* amorphous TiO2 with 4.1 OH per nm², reaction [C5H13O2Si]* + Ru(tmm)(CO)3 → [C5H13O2Si]Ru(tmm)(CO)2* + CO (Ru(tmm)(CO)3 = tricarbonyl(trimethylenemethane)ruthenium) at a full inhibitor layer of trimethoxy(propyl)silane (bound by Si(nPr)(OMe)3 + H* → SiC5H13O2* + CH4O; 2.0 per nm²), 1.46 nm² cell: optB88-vdW//r²SCAN+rVV10 (remark: not checked against measurements; an unconfirmed saddle; one patch of a glass that a learned potential made) transition-state energy (relative to the separated reactants) 0.75 eV, activation barrier (from the adsorbed state) 1.62 eV
* amorphous indium zinc oxide with an atomic In:Zn ratio of 2:1, O atom (bonded to 3 In; 2.42 Å from the defect) at interstitial H (charge -1; as H on metal; nearest metals In at 1.8 Å, In at 2.1 Å, In at 2.7 Å, Zn at 3.1 Å and Zn at 3.4 Å): LAK on r²SCAN geometries (remark: such values missed their lab check; a learned potential made the glass; usually not the lowest form at this charge; the sign means little, as η is near 1) quadrupole coupling C_Q of ¹⁷O 4.15 MHz
* clean W(110) surface, reaction Hf(NMe2)4 → C8H23HfN4* + H* (by C-H scission; Hf(NMe2)4 = tetrakis(dimethylamido)hafnium) at a full inhibitor layer of benzenethiol (bound by PhSH → C6H5* + S* + ½ H2; 2.0 per nm²), 1.48 nm² supercell: rev-vdW-DF2//r²SCAN+rVV10 (remark: not checked against measurements; a product has no bond to the surface, and might desorb) reaction energy (from the separated reactants to the adsorbed products) -0.48 eV
* bare Cu(111), reaction [C6H5N]H* + RuO4 → [C6H5N]ORuO2(OH)* at a full inhibitor layer of aniline (bound by aniline → C6H6N* + ½ H2; 5.4 per nm²), less one molecule per cell,, 1.48 nm² cell, gas at 10 Pa: transition-state theory on optB88-vdW//r²SCAN+rVV10 (remark: not checked against measurements; the adsorbed precursor is ionized, so this holds only at about one per cell; with estimated vibrations) log10 of the rate constant of the reaction from the adsorbed state in s⁻¹ (250 °C) 3.6
* clean Ru(0001) surface, C atom (bonded to 3 H and C; one of 3 alike) of intact adsorbed GaEt3, at a coverage of 0.99/nm²: RPBE ΔSCF on r²SCAN+rVV10 geometries (remark: not checked against measurements; at best metastable, as a reacted form is lower) core-level C 1s binding-energy shift (relative to C bonded to 3 H and C in gaseous GaEt3, after adding the adsorbate-free surface's work function) -0.96 eV
* InGaZnO4 quenched into the amorphous state at 3 K ps⁻¹, O atom (bonded to 3 In and 1 Ga at 1.98 to 2.34 Å), sample 5, generated by quenching, no defect introduced: LAK on r²SCAN geometries (remark: such values missed their lab check; a learned potential made the glass) quadrupole coupling C_Q of ¹⁷O -2.61 MHz
* Si2N2O (Cmc21), interstitial H next to interstitial H, in its lowest form at each charge: HSE06 (remark: not checked against measurements) relaxation volume (charge 0) 5.2 Å³, slope of the formation energy with tensile biaxial strain in the (001) plane (charge 0) -81 meV/%, slope of the formation energy with tensile strain under uniaxial stress along [100] (charge 0) -9 meV/%
* H/Si(001)-(2×1), H-covered everywhere but the reaction site, reaction SiH3CH3(g) → SiH3* + CH3* (dissociative adsorption) at the two atoms of one dimer (bare Si and bare Si), 2.36 nm² surface cell: transition-state theory on HSE06-D3(BJ)//r²SCAN+rVV10 with a CCSD(T) cluster correction (remark: r2SCAN+rVV10 missed its lab check on barriers) log10 of the rate constant of crossing the barrier in s⁻¹ (from the adsorbed state, 800 °C) 5.9, log10 of the rate constant of crossing the barrier in s⁻¹ (from the adsorbed state, 1000 °C) 6.9
* 4H-CSi, P–vacancy complex (PSi–VC), 4H polytype, charge 0, spin 1/2, on the quasi-cubic site of C and the quasi-cubic site of Si, about Cs symmetry, nucleus: C with 4 Si at 1.88 to 1.91 Å, 4.76 Å from the atom with the most spin, mean of 2 alike: r²SCAN on HSE06 geometries (remark: in a test radical the isotropic part was over 25% off the all-electron value) isotropic ¹³C hyperfine coupling a 38.6 MHz, axial ¹³C hyperfine coupling b (A∥ = a + 2b) 4.26 MHz
* one CO molecule on free-standing nanoporous graphene (one C6 ring removed, 6 edge atoms each passivated by one H): transition-state theory on RPBE-D3(0) on r²SCAN+rVV10 geometries (remark: not checked against measurements; rough, by a factor of ten or more; no tunnelling) log10 of the rate of crossing the barrier through the sheet in s⁻¹ (per opening, from the gas at 1 bar, 25 °C) -22.0, log10 of the rate of crossing the barrier through the sheet in s⁻¹ (per opening, from the gas at 1 bar, 400 °C) -7.0
* Al2O3 on Si3N4 (both amorphous), model's 2 O atoms bonded to three Al and one Si in the amorphous Al2O3 in a stack: PBEsol on HSE06 geometries (remark: atoms' shifts narrowly missed their lab check; one small model of the interface) mean initial-state O 1s binding-energy shift (relative to the mean line inside the amorphous Al2O3) 0.85 eV, lowest initial-state O 1s binding-energy shift (relative to the mean line inside the amorphous Al2O3) 0.54 eV, highest initial-state O 1s binding-energy shift (relative to the mean line inside the amorphous Al2O3) 1.16 eV
* gas-phase dissociative ionization e⁻ + SiH3(Me-amd) → SiH2(Me-amd) + H⁺ + 2 e⁻, Me-amd: N,N'-dimethylacetamidinato: PBE0-D3(BJ)//ωB97X-D3(BJ) (remark: not checked against measurements) thermochemical threshold energy at 0 K 17.31 eV
* isolated W adatom on Rh(100): r²SCAN+rVV10 (remark: this method missed its lab check on metal adatoms; the adatom is metastable, as it's lower once it enters or rearranges the surface; the program warned about an electronic state) adsorption energy from the free atom (negative if bound) -7.375 eV
* Al3Si2Y2 (C2/m), r²SCAN geometry, b < c < a setting: r²SCAN + Boltzmann transport with a constant mean free path (remark: this method missed its lab check) apparent carrier density from the size of the mean Hall coefficient at 295 K 1.28 ×10²² cm⁻³, Hall mobility at 295 K per nm of mean free path 2.50 cm²/(V s)
* N in place of O at the 180° domain wall on (010) in polar orthorhombic (Pca21) HfO2, with the tetragonal pattern reversed and the polar layers in register, which is locally Pbca, charge -1, defect at (0.25, 0.25, 0.25) of the non-polar parent's cell, 4-fold O site, one defect per 53 Å² of wall, wall moving with oxygen staying in its cation tetrahedron: r²SCAN+rVV10 (remark: not checked against measurements; uncorrected for its images' field, which can attract the wall) barrier for the wall to step through the defect (easier direction) 2.297 eV, barrier for the wall to step through the defect (harder direction) 2.307 eV, highest overall climb for the wall to pass the defect (easier direction) 2.302 eV, highest overall climb for the wall to pass the defect (harder direction) 2.307 eV
* the gas-phase dissociative ionization e⁻ + MoFCl3 → MoCl3⁺ + F + 2 e⁻: CCSD(T)//ωB97X-D3(BJ) (remark: not checked against measurements) thermochemical threshold energy at 0 K 13.56 eV
* amorphous SiO2 bearing 4.1 OH groups per square nanometer, N atom (in a molecule with no bond to the surface; bonded to C and N; accepting an H bond from O) of intact adsorbed 1,2,4-triazole, at a coverage of 0.69/nm²: HSE06 ΔSCF on r²SCAN+rVV10 geometries (remark: its lab check passed, but had no case like this; one small patch, and a learned potential made the glass; the surface is metastable, as it has a lower form) core-level N 1s binding energy (from the vacuum level of the adsorbate-free surface, calibrated to one measured line) 406.04 eV
* gas-phase dissociative ionization e⁻ + Al(tBu)Cl2 → AlCl2 + tBu⁺ + 2 e⁻: B2GP-PLYP-D3(BJ)//ωB97X-D3(BJ) (remark: not checked against measurements) thermochemical threshold energy at 0 K 9.69 eV
* ferroelectric t-BaTiO3(001) (P4mm) between (001)-oriented rhodium plates with no voltage across them, 17 cation planes thick, ending in TiO2, fcc Rh strained to fit the film, abrupt single-domain model: r²SCAN+rVV10 (remark: this method missed its lab check; carriers spilled into the film in r2SCAN+rVV10, so barriers and fields reflect a pinned band edge, not the interface; includes any change in the interface's bonding) change in the electron barrier on polarization switching (pointing away from the electrode minus toward it) 0.65 eV, change in the electron barrier on polarization switching (pointing away from the electrode minus toward it, scaled to a thick film) 0.89 eV, effective screening length 0.115 Å
* wurtzite ZnO (P63mc), Mn on Zn's site, net spin 3 μB at charge +2 and 4 μB at charge +1: DD-r²SCAN (remark: the carrier changes its orbital on the way; such barriers missed their lab check, and real ones can be far lower) classical capture barrier from the configuration-coordinate curves (hole capture at charge +1) 0.11 eV
* LuRu2Si2 (I4/mmm), r2SCAN structure: HSE06 + Boltzmann transport with a constant mean free path (remark: the same calculation in r2SCAN missed its lab check) apparent carrier density from the size of the mean Hall coefficient at 295 K 4.23 ×10²² cm⁻³, Hall mobility at 295 K per nm of mean free path 1.08 cm²/(V s)
* H2O2 adsorbed on hydroxylated hexagonal La2O3(0001), with 10.0 OH per nm², coverage 0.83 per nm², intact: HSE06-D3//r²SCAN+rVV10 (remark: not checked against measurements; one of several forms of this termination; the surface is metastable, as it has a lower form) adsorption energy (negative if bound) -1.16 eV
* bare NiAl(110), surface Al atom (bonded to 6 Ni and 4 Al, and to F of the adsorbate; 0.1 Å above the adsorbate-free surface's top heavy atom) beside intact adsorbed SiMe3F, coverage 1.08 per nm²: PBEsol ΔSCF on r²SCAN+rVV10 geometries (remark: its lab check passed, but had no case like this; its calibration, in a metal, may not carry over) core-level Al 2p3/2 binding energy (from the Fermi level, calibrated to one measured line) 72.88 eV
* the gas-phase dissociative ionization e⁻ + ZnMe(NHMe) → ZnMe⁺ + NHMe + 2 e⁻: CCSD(T)//ωB97X-D3(BJ) (remark: not checked against measurements) thermochemical threshold energy at 0 K 10.66 eV